Calculated properties

- MgTiN2 (No. 13): r²SCAN ρ 4.25 g/cc, E_compound − E_competing phases -119 meV per atom, cohesion energy 5.56 eV atom⁻¹
- ordered Mg0.5Zn0.5S (No. 115): PBEsol, with HSE06's band energies acoustic-mode share of the resistance to electron transport, to the nearest 5 percent 5 %, electron transport lifetime τtr 42 fs, mobility of electrons along the most favourable axis, calculated with full matrix elements 300 cm² V⁻¹ s⁻¹, magnitude of the thermoelectric power α for electron doping of 10¹⁸ cm⁻³ within that model 260 μV K⁻¹, DOS effective mass m*d of electrons with HSE06 band energies 0.24 mₑ, μe ⊥ c (tetragonal, trigonal or hexagonal) 300 cm² V⁻¹ s⁻¹